Simulation summary

r2SCAN+rVV10 on r2SCAN geometries predicts that one impact of a neutral 50 eV Ar atom on Si(111) bearing one H on each top Si atom, 5.2 per nm² of these then exchanged for F (incident along the normal, on a line that passes 1.28 Å from F 1.6 Å above the top and 1.25 Å from Si 0.1 Å below the top, slab at 0 K) (remark: not checked against measurements; a longer run might end differently; one trajectory, not a mean) has a post-impact energy change, relaxed slab holding the Ar plus departed species at rest, referenced to the pristine slab plus free projectile of 11.38 eV. r²SCAN predicts that one impact of a neutral 25 eV He atom on bare W(100) slab (incident along the normal, on a line that passes 0.81 Å from W at the top and 1.67 Å from W 1.5 Å below the top, slab at 0 K) (remark: not checked against measurements; one trajectory, not a mean; too near zero to tell its sign) has a reaction energy for initial slab + free projectile → relaxed slab + outgoing species at rest of -0.11 eV. r2SCAN+rVV10 on r2SCAN geometries predicts that one impact of a neutral 50 eV Ar atom on α-quartz SiO2(0001) with 9.7 geminal silanols/nm² and 5.6 added HF/nm² (incident along the normal, aimed at a point 0.1 Å from the highest Si atom, on a line that passes 0.63 Å from O 3.1 Å above the top and 0.63 Å from H 2.6 Å above the top, slab at 0 K) (remark: not checked against measurements; a longer run might end differently; one trajectory, not a mean) has a reaction energy for initial slab + free projectile → relaxed slab + outgoing species at rest of 2.30 eV. RPBE on r2SCAN geometries gives one impact of a neutral 50 eV Ar atom on clean Si0.5Ge0.5(100)-p(2×2) surface with buckled dimers (incident along the normal, on a line that passes 0.80 Å from Ge at the top and 1.81 Å from Ge 1.5 Å below the top, slab at 0 K) (remark: not checked against measurements; not converged with the k-mesh; one trajectory, not a mean) a reaction energy for initial slab + free projectile → relaxed slab + outgoing species at rest of 10.90 eV. RPBE on r2SCAN geometries predicts that one impact of a neutral 75 eV Ar atom on bare Mo(110) slab (incident along the normal, aimed at a point 0.1 Å from the highest Mo atom, on a line that passes 0.10 Å from Mo at the top and 1.47 Å from Mo 2.1 Å below the top, slab at 0 K) (remark: not checked against measurements; a longer run might end differently; not converged with the k-mesh; one trajectory, not a mean) has a reaction energy for initial slab + free projectile → relaxed slab + outgoing species at rest of 2.81 eV. PBEsol on r2SCAN geometries gives one impact of a neutral 50 eV Ar atom on bare Ru(0001) slab (incident along the normal, aimed at a point 0.1 Å from the highest Ru atom, on a line that passes 0.10 Å from Ru at the top and 1.48 Å from Ru 2.0 Å below the top, slab at 0 K) (remark: not checked against measurements; one trajectory, not a mean) a reaction energy for initial slab + free projectile → relaxed slab + outgoing species at rest of 9.53 eV. r2SCAN+rVV10 on r2SCAN geometries predicts that one impact of a neutral 35 eV Ar atom on rearranged form of amorphous Al2O3 with F (incident along the normal, on a line that passes 1.32 Å from F 0.7 Å above the top and 1.45 Å from Al 0.5 Å below the top, slab at 0 K) (remark: not checked against measurements; one trajectory, not a mean; a learned potential made the glass) has a reaction energy for initial slab + free projectile → relaxed slab + outgoing species at rest of 0.63 eV. PBEsol on r2SCAN geometries predicts that one impact of a neutral 25 eV Br atom on a-Si3N4 with F and NH (rearranged structure) (incident along the normal, aimed at a point 0.1 Å from the highest Si atom, on a line that passes 0.69 Å from F 0.6 Å above the top and 0.10 Å from Si 0.8 Å below the top, slab at 0 K) (remark: not checked against measurements; one trajectory, not a mean; a learned potential made the glass) has a post-impact energy change, relaxed slab holding the Br plus departed species at rest, referenced to the pristine slab plus free projectile of 3.81 eV.